First-principles data

We ran rMS-RPBEl on S_F (3-fold site) in beta2-Na2ThF6 (1 in 18) (remark: doubtful: it includes the strain energy of another functional's geometry) and found that its ΔE_sub is 5.42 eV.

We ran GGA-PBEsol on neutral Zr_Al in Zr6Al2P (#157) (54-atom cell) and found that its D(E) averaged from about 0.4 eV below to about 0.4 eV above EF is 0.934 states/eV per atom.

We ran DFT-LDA on Ca2CdI6 (#162) and found that its theoretical widest band gap in the vicinity of the Fermi level is 2.328 eV and its theoretical gap between the highest occupied and lowest unoccupied levels is 2.328 eV.

When a (11-20) slab of LaNiSi2 (#166) (3.9 Å film) is calculated with HSE, the theoretical band gap Eg is 0.00 eV.

When neutral V_P in YZrPSe (#160) (28-atom cell) is calculated with GGA-PBEsol, the D(E) averaged from about 0.4 eV below to about 0.4 eV above EF is 0.476 states/eV per atom.

When neutral Vac_Sc (site 2 of 2) in Sc2TiVO6 (#146) (40-atom cell) is calculated with HSE (remark: not the ground state; doubtful: the run may have ended in a false, metastable or unconverged electronic or spin state), the theoretical widest band gap in the vicinity of the Fermi level is 1.834 eV, the theoretical gap between the highest occupied and lowest unoccupied levels is 0.000 eV and the maximum spin magnetic moment on a single atom is 1.767 μ_B.

When a (1 1 0) slab of Co2PdNi2 (#139) (7.2 Å film) is calculated with HSE (remark: doubtful: the cells may be in different spin or electronic states, so their differences needn't come from the stated change), the work function φ is 4.53 eV.

We ran DFT-LDA on Sc6ZnTe2 (P-62m) and found that its D(E) averaged from about 0.2 eV below to about 0.2 eV above EF is 1.316 states/eV per atom.

When a (1 0 0) slab of BaAl2Ge2 (#139) (8.5 Å film) is calculated with vdW-DF-cx, the work function φ is 3.90 eV.

When Cu_Pb in Pb3Ga3Ge2SbO14 (#150) (1 in 6) is calculated with HSE (remark: doubtful), the theoretical widest band gap in the vicinity of the Fermi level is 2.807 eV.

When neutral W_Zn in W2Rh3Zn (#123) (24-atom cell) is calculated with SOGGA, the D(E) averaged from about 0.4 eV below to about 0.4 eV above EF is 0.505 states/eV per atom.

We ran OFR2 on neutral V_W (site 3 of 3) in W3MoS2Te6 (#25) (24-atom cell) and found that its theoretical gap between the highest occupied and lowest unoccupied levels is 0.000 eV.

When a (10-10) slab of Y3MnAl3Si2 (#189) (11.8 Å film) is calculated with r²SCAN (remark: not the ground state), the magnetic moment is 0.34 μB per atom.

We ran GGA-PBEsol on MgZnSiO4 (#10) and found that its polycrystalline shear modulus in the Voigt-Reuss-Hill approximation is 90.30 GPa, its Young's modulus (Voigt–Reuss–Hill average) is 224.8 GPa, its maximum zone-centre vibrational frequency of the computational cell is 816.7 cm-1, its Poisson's ratio from the Hill-averaged bulk and shear moduli is 0.245, its polycrystalline longitudinal sound velocity is 7.474 km/s and its polycrystalline transverse sound velocity is 4.345 km/s.

When Nb3V5Pd (#44) is calculated with GGA-PBEsol, the atomic volume is 14.7 Å^3/atom.

When Sc4HfZr3Ir4Co4 (#215) is calculated with r²SCAN, the D(E) averaged from about 0.4 eV below to about 0.4 eV above EF is 0.361 states/eV per atom, the spin polarisation near the Fermi level is 56.49 % and the maximum spin magnetic moment on a single atom is 1.472 μ_B.

We ran PET-OMat-S (machine-learned potential) on neutral Au_Sn in Au3In4Sn2 (#164) (36-atom cell, from the pure elements) and found that its formation energy E_f is -0.01 eV.

When a freestanding sheet of GaAl3N3Sb (#156) (2 layers) is calculated with r2SCAN+rVV10 (remark: doubtful), the D(E) averaged from about 0.2 eV below to about 0.2 eV above EF is 0.189 states/eV per atom.

We ran r²SCAN on a (0 0 1) slab of BaTiO3 (#12) (12.1 Å film) and found that its theoretical direct band gap is 3.887 eV. Experiment gives bulk BaTiO3 (tetragonal, P4mm) a smallest direct gap of 3.13 eV (single crystal, 298 K, from k^2 extrapolation, optical absorption edge).

When a (10-10) slab of Nb (#194) (14.1 Å film) is calculated with r²SCAN, the work function φ is 3.96 eV. In the lab, Nb (Im-3m) shows a work function of 4.02 eV (one particular crystal face).

We ran HSE on neutral I_i in SrCuO6I (#149) (27-atom cell) (remark: doubtful: two programs disagree under PBEsol) and found that its theoretical widest band gap in the vicinity of the Fermi level is 3.631 eV, its theoretical gap between the highest occupied and lowest unoccupied levels is 3.631 eV, its total spin magnetic moment of the cell is 3 μ_B and its maximum spin magnetic moment on a single atom is 0.754 μ_B.

We ran HISS on neutral Zr_In in ScZr9In2 (#123) (24-atom cell) and found that its D(E) averaged from about 0.4 eV below to about 0.4 eV above EF is 0.871 states/eV per atom.

We ran r²SCAN on a (1 0 0) slab of BaSc2As2 (#139) (4.4 Å film) and found that its electron affinity is 3.08 eV.

When Sc2ZrGaN (P4/mmm) is calculated with r²SCAN, the lattice constant a is 4.354 angstrom and the lattice constant c is 4.446 angstrom.